TlRhSe2 [R-3m] | r²SCAN | average volume per atom: 23 A^3/atom
NbCo6Mo [P4/mmm] | SevenNet-l3i5 (machine-learned potential) | elastic tensor component C44: 92.74 GPa | Hill-averaged Poisson ratio: 0.371